Computed values

With transition-state theory on r2SCAN+rVV10 (no better than guessing on published processes), we obtain for the initial uptake of tetrakis(dimethylamido)molybdenum after the inhibitor aniline (100 Pa; a layer with a one-molecule gap in each cell wherever it stays) on clean Mo(110) compared with amorphous SiO₂ with an OH density of 4.1 nm⁻² (under 10 Pa of precursor) (remark: this method missed its lab check on sticking probabilities; first steps on ideal surfaces, not a film's selectivity; one patch of a glass that a learned potential made; the slab has a lower form; this approach missed its lab check on selectivity; uptake on Mo(110) may be too high; uptake on SiO2 may be too high) an orders of magnitude by which uptake on Mo(110) is faster than on SiO₂ at 150 °C of -0.3, an orders of magnitude by which uptake on Mo(110) is faster than on SiO₂ at 250 °C of -1.8 and an orders of magnitude by which uptake on Mo(110) is faster than on SiO₂ at 350 °C of -2.9.